DFT results

Ni$_{3}$CoSi$_{8}$ (space group C2/m), (100)-plane biaxial strain: +1% by CHGNet 0.3.0 (machine-learned potential) => ΔE vs. the undeformed cell 0.854 meV/atom, avg. in-plane stress (+ = tension) 0.872 GPa
ordered Hf$_{0.25}$Ti$_{0.75}$O$_{2}$ (space group C222) by PET-OMat-S (machine-learned potential) => volume per atom 12.3 Å3/atom
ordered W$_{0.75}$Mo$_{0.25}$Se$_{1.25}$Te$_{0.75}$ (space group P3m1) by rev-vdW-DF2 => formation energy from the elements -0.35 eV per atom
Sn$_{2}$SbAuTe$_{5}$ (space group P3m1), using the Ge$_{2}$SbAuTe$_{5}$ cell parameters by SCAN => computed band gap 0.00 eV
ScGe2BiO6 (space group Amm2) by DFT (PBEsol) => volume per atom 14.4 Å3/atom
ordered Cd$_{0.375}$Hg$_{0.375}$Zn$_{0.25}$Se (space group Cmm2), ε$_{biax}$ = +2.4% in the (001) plane, all other strains zero by DFT (r2SCAN) => ΔE vs. the undeformed cell 10.72 meV/atom, avg. in-plane stress (+ = tension) 2.476 GPa
SnTiZn$_{2}$O$_{6}$ (space group C2/m) by MACE-MPA-0 (machine-learned potential) => volume per atom 12.7 Å3/atom
Mg2Pb (space group P-3m1) by PET-MAD-S 1.6 (machine-learned potential) => C$_{44}$ 13.02 GPa, VRH Poisson's ratio 0.323, longitudinal sound speed in the polycrystalline material 3.232 km/s, transverse acoustic velocity v$_{T}$ in polycrystalline form 1.652 km/s, θ$_{D}$^el 188.3 K [experimental value: Mg2Pb (Fm-3m): Poisson's ratio 0.21, Debye temperature 244 K (300 K)]